Ta (Im-3m)
functional: LDA
density of states within about 0.2 eV of the Fermi level: 1.324 states/eV per atom
mean Fermi velocity: 6.136 10⁵ m/s

ZrSe2 (P63/mmc)
functional: GGA-PBE
remark: doubtful
density of states within about 0.2 eV of the Fermi level: 0.241 states/eV per atom

AgCo2Ir(110) surface (Pmmm), 8.5 Å thin film
functional: GGA-PBEsol
density of states within about 0.2 eV of the Fermi level: 1.224 states/eV per atom
spin polarisation near the Fermi level: -46.64 %

beta-MoTe2, isolated sheet, thickness of 2 layers
functional: GGA-PBE
density of states within about 0.2 eV of the Fermi level: 0.308 states/eV per atom

B2 AlCo(110) surface (Pm-3m), 6.0 Å thin film
functional: LDA
density of states within about 0.2 eV of the Fermi level: 0.879 states/eV per atom

FeNiB (Fmmm), (110) surface, 5.3 Å film
functional: r²SCAN
density of states within about 0.2 eV of the Fermi level: 0.569 states/eV per atom
spin polarisation near the Fermi level: -46.99 %
largest spin moment on one atom: 3.002 μB

Zn2MnCa(100) surface (P4/nmm), 8.1 Å thin film
functional: LDA
density of states within about 0.2 eV of the Fermi level: 0.836 states/eV per atom
largest spin moment on one atom: 0.001 μB

NiPdSi2 (Pmc2_1)
functional: LDA
density of states within about 0.2 eV of the Fermi level: 0.260 states/eV per atom

TaWMoP3 (Amm2), (010) surface, 6.5 Å film
functional: r²SCAN
density of states within about 0.2 eV of the Fermi level: 0.650 states/eV per atom

Ca2SnGe (Amm2), (010) surface, 9.3 Å film
functional: GGA-PBEsol
density of states within about 0.2 eV of the Fermi level: 0.663 states/eV per atom

alpha-Cr(111) surface, 5.7 Å thin film
functional: AM05
remark: doubtful
density of states within about 0.2 eV of the Fermi level: 1.117 states/eV per atom

orthorhombic PtSi (Pnma), (100) surface, 14.0 Å film
functional: LDA
remark: doubtful: the k-mesh, or the interpolation on it, may be too coarse
density of states within about 0.2 eV of the Fermi level: 0.299 states/eV per atom

BiIn(001) surface (P4/nmm), 9.8 Å thin film
functional: LDA
remark: doubtful
density of states within about 0.2 eV of the Fermi level: 0.332 states/eV per atom

TiSeTe (P3m1)
functional: LDA
density of states within about 0.2 eV of the Fermi level: 0.431 states/eV per atom
mean Fermi velocity: 3.821 10⁵ m/s

Ag3Ni, slab cut parallel to the (111) plane, approximately 9 Å thick, with Pt on the outermost Ag sites
functional: r²SCAN
density of states within about 0.2 eV of the Fermi level: 0.836 states/eV per atom
spin polarisation near the Fermi level: -63.99 %
largest spin moment on one atom: 0.986 μB

PdCoFe(100) surface (I4mm), 4.2 Å thin film
functional: GGA-PBE
density of states within about 0.2 eV of the Fermi level: 0.954 states/eV per atom
spin polarisation near the Fermi level: -60.77 %
largest spin moment on one atom: 3.005 μB

NiCo2Mo2(110) surface (I4/mmm), 3.7 Å thin film
functional: GGA-PBEsol
density of states within about 0.2 eV of the Fermi level: 1.229 states/eV per atom
spin polarisation near the Fermi level: -53.54 %
largest spin moment on one atom: 1.446 μB

GaTiSb (Fdd2)
functional: GGA-PBEsol
density of states within about 0.2 eV of the Fermi level: 0.386 states/eV per atom

Ni2PAs(010) surface (C2/m), 3.5 Å thin film
functional: GGA-PBEsol
remark: doubtful
density of states within about 0.2 eV of the Fermi level: 0.392 states/eV per atom

NbTa2C3 (P-3m1)
functional: LDA
density of states within about 0.2 eV of the Fermi level: 0.318 states/eV per atom

Mo3W2(010) surface (Fmmm), 6.7 Å thin film
functional: GGA-PBEsol
density of states within about 0.2 eV of the Fermi level: 0.995 states/eV per atom

PdSi(001) surface (P2_13), 9.7 Å thin film
functional: r²SCAN
density of states within about 0.2 eV of the Fermi level: 0.331 states/eV per atom

Zr2Ir (I4/mcm), (101) surface, 4.3 Å film
functional: GGA-PBEsol
density of states within about 0.2 eV of the Fermi level: 1.237 states/eV per atom

GePb2 (I-4m2)
functional: PW91
density of states within about 0.2 eV of the Fermi level: 0.314 states/eV per atom

TaW2(10-10) surface (P-3m1), 11.8 Å thin film
functional: GGA-PBEsol
density of states within about 0.2 eV of the Fermi level: 0.682 states/eV per atom

hexagonal MoP
functional: LDA
density of states within about 0.2 eV of the Fermi level: 0.416 states/eV per atom
mean Fermi velocity: 5.920 10⁵ m/s

PtRh(11-20) surface (R-3m), 6.8 Å thin film
functional: RPBE
density of states within about 0.2 eV of the Fermi level: 1.890 states/eV per atom

FePtNi2 (Pmmm), (110) surface, 6.2 Å film
functional: LDA
remark: doubtful
density of states within about 0.2 eV of the Fermi level: 1.215 states/eV per atom

ZrSi2 (Cmcm), (001) surface, 7.3 Å film
functional: r²SCAN
remark: doubtful
density of states within about 0.2 eV of the Fermi level: 0.357 states/eV per atom

La5Ca(010) surface (C2/m), 5.6 Å thin film
functional: GGA-PBEsol
density of states within about 0.2 eV of the Fermi level: 1.953 states/eV per atom

SnMn3(0001) surface (P6_3/mmc), 6.4 Å thin film
functional: r²SCAN
density of states within about 0.2 eV of the Fermi level: 0.899 states/eV per atom
spin polarisation near the Fermi level: -43.71 %
largest spin moment on one atom: 3.498 μB

CoAu3Cu2Sn6 (P-3m1), (10-10) surface, 3.6 Å film
functional: vdW-DF-cx
density of states within about 0.2 eV of the Fermi level: 0.678 states/eV per atom